{"formula": "β-N₄Si₃", "case": "Nᵢ", "xc": "r2SCAN with HSE06 band edges", "unpaired electrons (charge +2)": 1, "unpaired electrons (charge +1)": 0.00, "unpaired electrons (charge 0)": 1, "unpaired electrons (charge -1)": 0.00, "unpaired electrons (charge -3)": 0.00}
{"formula": "B₂C₂Ca", "sg": "I4/mcm", "case": "B_C", "xc": "r2SCAN with HSE06 band edges", "remark": "further charges may be stable", "unpaired electrons (charge +2)": 1, "unpaired electrons (charge 0)": 1, "unpaired electrons (charge -1)": 0.00}
{"formula": "cubic La₂O₃", "case": "C_O", "xc": "r2SCAN with HSE06 band edges", "unpaired electrons (charge +4)": 0.00, "unpaired electrons (charge +2)": 0.00, "unpaired electrons (charge +1)": 1, "unpaired electrons (charge 0)": 0.00, "unpaired electrons (charge -1)": 1, "unpaired electrons (charge -2)": 0.00}
{"formula": "AsPSiZn", "sg": "Cc", "case": "V_Zn", "xc": "r2SCAN with HSE06 band edges", "remark": "further charges may be stable", "unpaired electrons (charge +2)": 0.00, "unpaired electrons (charge -1)": 1, "unpaired electrons (charge -2)": 0.00}
{"formula": "SrB2S4", "sg": "P21/c", "case": "Be on B's site, site 4e at 0.47 0.58 0.57", "xc": "r2SCAN with HSE06 band edges", "remark": "further charges may be stable", "unpaired electrons (charge 0)": 1, "unpaired electrons (charge -1)": 0.00}
{"formula": "Ga5As3S3", "sg": "Pmm2", "case": "S on Ga's site, site 2h at 0.5 0.17 0.5", "xc": "r2SCAN with HSE06 band edges", "unpaired electrons (charge +1)": 0.00, "unpaired electrons (charge 0)": 1, "unpaired electrons (charge -1)": 0.00, "unpaired electrons (charge -2)": 1, "unpaired electrons (charge -3)": 0.00}
{"formula": "Ba₂O₅Y₂", "sg": "C2/m", "case": "Yᵢ", "xc": "r2SCAN with HSE06 band edges", "remark": "further charges may be stable", "unpaired electrons (charge +3)": 0.00, "unpaired electrons (charge +2)": 1}
{"formula": "FNdS", "sg": "P4/nmm", "case": "N_S", "xc": "r2SCAN with HSE06 band edges", "remark": "further charges may be stable", "unpaired electrons (charge +2)": 1, "unpaired electrons (charge 0)": 1, "unpaired electrons (charge -1)": 0.00}
{"formula": "Hf₂N₂O", "sg": "I4/mmm", "case": "C_N", "xc": "r2SCAN with HSE06 band edges", "unpaired electrons (charge +2)": 3, "unpaired electrons (charge +1)": 2, "unpaired electrons (charge 0)": 1, "unpaired electrons (charge -1)": 0.00}
{"formula": "In₂MoO₆", "sg": "P4₂/mnm", "case": "V_In", "xc": "r2SCAN with HSE06 band edges", "unpaired electrons (charge +2)": 1, "unpaired electrons (charge +1)": 0.00, "unpaired electrons (charge 0)": 1, "unpaired electrons (charge -1)": 0.00, "unpaired electrons (charge -3)": 0.00}
{"formula": "Ba₂HfO₆Ti", "sg": "P4mm", "case": "Nb_Ti", "xc": "r2SCAN with HSE06 band edges", "remark": "further charges may be stable", "unpaired electrons (charge +1)": 0.00, "unpaired electrons (charge 0)": 1}
{"formula": "ilmenite-type LiNbO₃", "case": "Nb_Li", "xc": "r2SCAN with HSE06 band edges", "remark": "further charges may be stable", "unpaired electrons (charge -4)": 0.00}